According to G0W0@ωB97X-D3(BJ)//ωB97X-D3(BJ), gaseous Ru(PhEt)(chd) (name: (1,3-cyclohexadiene)(ethylbenzene)ruthenium) (remark: not checked against measurements) has an E_B of occupied level 7 (numbered from the HOMO, degenerate levels grouped) of 10.5 eV, an E_B of occupied level 8 (numbered from the HOMO, degenerate levels grouped) of 11.2 eV, an E_B of occupied level 9 (numbered from the HOMO, degenerate levels grouped) of 12.1 eV, an E_B of occupied level 10 (numbered from the HOMO, degenerate levels grouped) of 12.1 eV, an E_B of occupied level 11 (numbered from the HOMO, degenerate levels grouped) of 12.8 eV and an E_B of occupied level 12 (numbered from the HOMO, degenerate levels grouped) of 13.1 eV.

According to G0W0@ωB97X-D3(BJ)//ωB97X-D3(BJ), gaseous Mo(PF3)2 (name: bis(trifluorophosphine)molybdenum) (remark: not checked against measurements; a ground state's spin is unsure) has an E_B of occupied level 7 (numbered from the HOMO, degenerate levels grouped) of 12.4 eV, an E_B of occupied level 8 (numbered from the HOMO, degenerate levels grouped) of 13.1 eV, an E_B of occupied level 9 (numbered from the HOMO, degenerate levels grouped) of 15.1 eV, an E_B of occupied level 10 (numbered from the HOMO, degenerate levels grouped) of 15.5 eV, an E_B of occupied level 11 (numbered from the HOMO, degenerate levels grouped) of 16.6 eV and an E_B of occupied level 12 (numbered from the HOMO, degenerate levels grouped) of 17.6 eV.

According to G0W0@ωB97X-D3(BJ)//ωB97X-D3(BJ), gaseous TaFCl4 (name: tetrachlorofluorotantalum) (remark: not checked against measurements) has an E_B of occupied level 7 (numbered from the HOMO, degenerate levels grouped) of 14.4 eV, an E_B of occupied level 8 (numbered from the HOMO, degenerate levels grouped) of 15.0 eV, an E_B of occupied level 9 (numbered from the HOMO, degenerate levels grouped) of 15.9 eV, an E_B of occupied level 10 (numbered from the HOMO, degenerate levels grouped) of 16.7 eV, an E_B of occupied level 11 (numbered from the HOMO, degenerate levels grouped) of 25.2 eV and an E_B of occupied level 12 (numbered from the HOMO, degenerate levels grouped) of 25.9 eV.

At the G0W0@ωB97X-D3(BJ)//ωB97X-D3(BJ) level, gaseous InMe(dmp) (name: (3-dimethylaminopropyl)(methyl)indium) (remark: not checked against measurements) shows an E_B of occupied level 7 (numbered from the HOMO, degenerate levels grouped) of 11.8 eV, an E_B of occupied level 8 (numbered from the HOMO, degenerate levels grouped) of 12.2 eV, an E_B of occupied level 9 (numbered from the HOMO, degenerate levels grouped) of 13.0 eV, an E_B of occupied level 10 (numbered from the HOMO, degenerate levels grouped) of 13.2 eV, an E_B of occupied level 11 (numbered from the HOMO, degenerate levels grouped) of 13.8 eV and an E_B of occupied level 12 (numbered from the HOMO, degenerate levels grouped) of 14.6 eV.